CaCuAl4Ge2 (space group R-3m) was studied in BEEF-vdW, where its formation energy equals -0.3 eV/atom.